Computed values

formula; case; functional; remark; transition-state energy referenced to the reactants at infinite separation [eV]; Ea from the adsorbed state [eV]; ΔEr for forming the adsorbed products from the non-interacting reactants [eV]; ΔEr for non-interacting reactants going to non-interacting products [eV]
OH-covered m-HfO2(-111) (terminal hydroxyls: 2.3 nm⁻², bridging hydroxyls: 2.3 nm⁻²); "reaction O-[C3H9Si]* + HfCl4 → O-HfCl3* + [C3H9Si]Cl at a full inhibitor layer of (dimethylamino)trimethylsilane (bound by SiMe3(NMe2) + H* → SiC3H9* + C2H7N; 3.1 per nm²), less one molecule per cell,, simulation cell cross-section 1.31 nm²"; HSE06-D3(BJ)//r2SCAN+rVV10; "not checked against measurements; the reference layer relaxed to a lower form"; -1.35; 1.46; -2.07; -1.40